crystal, space group, case, functional, remark, ΔE_sub [eV]
ScRh₆As₄ (scandium rhodium arsenide), "P6̄m2, no. 187", "Sb_As defect (9-fold site), 1 in 12", HSE06, -, 0.40
double perovskite InSr₂SbO₆, -, "Cl_O defect (site 3 of 3), 1 in 24", SevenNet-0+D3(BJ) (machine-learned potential), -, 2.47
Hf₆BGe₂, "P31m, no. 157", "W_Hf defect (14-fold site), 1 in 18", HSE06, -, 0.44
Co₄InSe₈ (cobalt indium selenide), "I4̄m2, no. 119", "S_Se defect (3-fold site), 1 in 16", PBEsol, -, -0.13
intermetallic Nb₅Al, "C2/m, no. 12", "Sn_Al defect, 1 in 4", LDA, doubtful: it includes the strain energy of another functional's geometry, 0.03
MgLaCuP₂ (magnesium lanthanum copper phosphide), "P3m1, no. 156", "In_Mg defect, 1 in 6", r2SCAN, -, 1.74
Ta7NbC8, P2/m, "Si substituting for C (site 4 of 4), 1 in 16", PBEsol, -, 3.60
intermetallic TaW₂Mo₃, "P4/mmm, no. 123", "vanadium atom occupying a Ta lattice site, 1 in 4", PET-MAD-S 1.6 (machine-learned potential), -, 0.23
Zr2Ta2MoC5, Cm, "P substituting for C (next to 6 Ta), 1 in 15", r²SCAN+SOC, doubtful: it includes the strain energy of another functional's geometry, 1.25
MgZnSe2, P3m1, "P substituting for Se (next to 1 Mg and 3 Zn), 1 in 18", PBEsol, -, 2.31
scheelite ZrGeO₄, -, "Li_Zr defect, 1 in 8", PET-OMat-S (machine-learned potential), -, 11.23
TaNbN₂ (tantalum niobium nitride), "P321, no. 150", "C_N defect (next to 2 Nb and 3 Ta), 1 in 18", PET-MAD-S 1.6 (machine-learned potential), -, 1.86